Calculated properties

V_O–2H complex near the interface of m-HfO$_{2}$(001) on a-SiO$_{2}$, 2.5 Å into the monoclinic HfO2 from interface 1; TASK (remark: one site in one model; a metastable level in HSE06; the same calculation in HSE06 missed its lab check); transition level above valence band of monoclinic HfO2 (+2/+1): 4.20 eV; transition level above valence band of monoclinic HfO2 (+1/0): 2.13 eV; transition level above valence band of monoclinic HfO2 (0/-1): 5.05 eV; transition level above valence band of monoclinic HfO2 (-1/-2): 4.83 eV